First-principles data

Calculations on NbSeSH in No. 160 (-3% uniaxial strain along [11-20]) with rVV10 (remark: doubtful) yield an effective mass of electrons of 0.72 m_0.
With SevenNet-0 (machine-learned potential), we obtain for BaMgAu in No. 189 (remark: doubtful: it relaxed to a cell whose proportions differ from the given one's by over 8%) a formation energy per atom of -0.54 eV per atom.
Calculations on SrPdTe in I41md with PET-OMat-S (machine-learned potential) yield a cell volume per atom of 27.7 A^3/atom.
With r2SCAN, we obtain for Ag2CuSn2 in No. 12 (on the lattice of Ag2CuAl2) a density of states N(E) averaged over approximately E_F ± 0.2 eV of 0.278 states/eV per atom.